Simulation summary

- MgF2(110), reaction Mg* + 2 F* + 2 PMe3(g) → Mg vacancy + MgF2(PMe3)2(g) at a top Mg atom (originally bonded to 5 F), 1.58 nm² cell: RPBE//r²SCAN+rVV10 (remark: not checked against measurements) overall reaction energy per atom removed 3.03 eV